DFT results

Crystal & Symmetry & System & Method & Theoretical energy gap [eV] & observed \\
\hline
Th3P4-type trihafnium tetranitride & - & +3% uniaxial strain along [110], other dimensions held & HSE06 hybrid DFT & 1.96 & unstrained Hf3N4 (cubic (c-Hf3N4), I-43d): band gap = 1.8 eV \\
Co₇Al & Fm3̄m & +1.5% uniaxial strain along [001], other dimensions held & r2SCAN meta-GGA & 0.00 & - \\
CoAuBi₃ & P2₁/m & +1% biaxial strain in the (001) plane & DFT (PBEsol) & 0.00 & - \\
AlZr & P4/nmm & - & LAK & 0.00 & AlZr (Cmcm): band gap = 0 eV (metallic, no gap) \\
chalcopyrite zinc tin diarsenide & - & -0.5% biaxial strain in the (001) plane & evGW@r²SCAN & 0.68 & unstrained ZnSnAs2 (chalcopyrite, I-42d): band gap = 0.73 eV (at Γ) \\
SrCaAuAg & Amm2 & - & r²SCAN+SOC & 0.00 & - \\
Ba₃CaSe₄ & Cmmm & - & DD-RSH-CAM+SOC & 3.16 & - \\
PtAu₃ & Pm3̄m & on the lattice of PtPd3 & DFT-LDA & 0.00 & - \\